| Crystal | Symmetry | Case | Method | Remark | Defect formation energy [eV] |
|---|---|---|---|---|---|
| Ba2LuSbO6 | Fm-3m | neutral He interstitial, 40-atom cell, from the pure elements | r²SCAN | - | 1.6 |
| orthorhombic Sc3Ir2Cu | Cmmm | neutral scandium-site vacancy (14-fold site), vs. pure elements, 24 atoms/cell | PET-MAD-S 1.6 (machine-learned potential) | - | 3.7 |
| hexagonal Y3MnAl3Ge2 | P-62m | neutral aluminum-site vacancy, vs. pure elements, 27 atoms/cell | HSE | not the ground state; doubtful: it includes the strain energy of another functional's geometry | 1.6 |
| tetragonal La2Ni4InGa3 | P-4m2 | neutral lanthanum interstitial, vs. pure elements, 30 atoms/cell | HSE | doubtful: it includes the strain energy of another functional's geometry | 2.4 |
| InGa5Al2N8 | P-4m2 | neutral N vacancy (next to 1 Al, 2 Ga and 1 In), 32-atom cell, from the pure elements | r2SCAN+D4 | - | 4.0 |
| orthorhombic Ga4N3As | Pmn2_1 | neutral gallium-site vacancy (site 2 of 4), vs. pure elements, 32 atoms/cell | GGA-PBEsol | - | 4.1 |
| orthorhombic Al4N3P | Cmc2_1 | neutral nitrogen-site vacancy (site 1 of 2), vs. pure elements, 48 atoms/cell | r2SCAN+D4 | doubtful: it includes the strain energy of another functional's geometry | 4.5 |
| cubic BaPt4In | F-43m | neutral indium-site vacancy, vs. pure elements, 24 atoms/cell | GGA-PBEsol | - | 1.1 |
| FeCo4Ga3 | P4/mmm | neutral Ga vacancy (8-fold site), 32-atom cell, from the pure elements | GGA-PBEsol | - | 2.3 |
| Ge3Si | P-1 | neutral Ge vacancy (site 3 of 6), 32-atom cell, Si-rich | r²SCAN | doubtful | 2.6 |
| RbVOBr4 | C2 | neutral H interstitial, 28-atom cell, from the pure elements | revTPSS | doubtful: it includes the strain energy of another functional's geometry | -0.3 |
| Pt2Se3Te | - | neutral Pt vacancy (next to 4 Se and 2 Te) in a sheet, 24-atom cell, from the pure elements | rVV10 | - | 2.3 |
| monoclinic Sc2Ga2GeO8 | C2/m | neutral antisite scandium on the gallium sublattice, vs. pure elements, 26 atoms/cell | LDA | doubtful: it includes the strain energy of another functional's geometry | -4.4 |
| orthorhombic TiMo3S6Se2 | Pmm2 | neutral sulfur-site vacancy (next to 2 Mo and 1 Ti), vs. pure elements, 24 atoms/cell | PET-OMAD-S (machine-learned potential) | doubtful: it includes the strain energy of another functional's geometry | 2.8 |
| rhombohedral Nb2Ti3C5 | R-3m | neutral titanium-site vacancy (site 1 of 2), vs. pure elements, 40 atoms/cell | r2SCAN+SOC | doubtful: it includes the strain energy of another functional's geometry | 7.8 |
| tetragonal Ru2IrCuAl4 | P4/mmm | neutral iridium-site vacancy, vs. pure elements, 32 atoms/cell | r²SCAN | - | 2.1 |
| monoclinic Ba2YZrO6 | C2/m | neutral oxygen-site vacancy (5-fold site), vs. pure elements, 30 atoms/cell | r²SCAN | - | -0.2 |
| orthorhombic CuPS | Pnma | neutral antisite sulfur on the phosphorus sublattice, vs. pure elements, 24 atoms/cell | r²SCAN | - | 1.3 |
| tetragonal Pd5CuSe8 | I-4m2 | neutral selenium-site vacancy (next to 1 Cu and 3 Pd), vs. pure elements, 28 atoms/cell | GGA-PBEsol | - | 1.3 |
| monoclinic MgSnZn2O4 | Cm | neutral zinc-site vacancy (site 1 of 2), vs. pure elements, 32 atoms/cell | LDA | doubtful: it includes the strain energy of another functional's geometry | 1.9 |
| rhombohedral PtCu3Al | R3m | neutral antisite platinum on the aluminum sublattice, vs. pure elements, 35 atoms/cell | r2SCAN+SOC | doubtful: it includes the strain energy of another functional's geometry | -1.6 |
| Zr2FePtSb2 | I-42d | neutral Fe interstitial, 24-atom cell, from the pure elements | r²SCAN | doubtful | 2.0 |
| LaY4Se5 | R-3m | neutral Se vacancy (site 3 of 3), 30-atom cell, from the pure elements | r2SCAN+SOC | doubtful: it includes the strain energy of another functional's geometry | 4.6 |
| tetragonal Ca2Pd3AuAs4 | P-4m2 | neutral arsenic-site vacancy (site 2 of 3), vs. pure elements, 40 atoms/cell | r²SCAN | - | 0.9 |
| Cs3CdCl5 | I4/mcm | neutral Cs vacancy (10-fold site), 36-atom cell, from the pure elements | GGA-PBEsol | - | 5.1 |
| orthorhombic AgNCO | Cmcm | neutral antisite nitrogen on the carbon sublattice, vs. pure elements, 32 atoms/cell | rev-vdW-DF2 | doubtful: it includes the strain energy of another functional's geometry | 1.0 |
| tetragonal Rb3PtO4 | I4/mmm | neutral rubidium-site vacancy (8-fold site), vs. pure elements, 32 atoms/cell | r²SCAN | - | 3.5 |
| monoclinic Pb3SnS4 | Pm | neutral tin interstitial, vs. pure elements, 32 atoms/cell | PET-MAD-S 1.6 (machine-learned potential) | doubtful: it includes the strain energy of another functional's geometry | 2.0 |
| tetragonal InGa6As7 | I-4m2 | neutral antisite indium on the gallium sublattice (site 3 of 3), vs. pure elements, 28 atoms/cell | r²SCAN | - | 0.3 |
| tetragonal LaCu6Si2 | P4/mmm | neutral silicon-site vacancy, vs. pure elements, 36 atoms/cell | GGA-PBEsol | - | 2.3 |
| rhombohedral SrCa2Zn2Si2 | R-3m | neutral calcium interstitial, vs. pure elements, 28 atoms/cell | PET-OMat-S (machine-learned potential) | - | 1.5 |
| monoclinic NbMo3As6 | Cm | neutral antisite niobium on the arsenic sublattice (site 6 of 6), vs. pure elements, 30 atoms/cell | r²SCAN | - | 2.1 |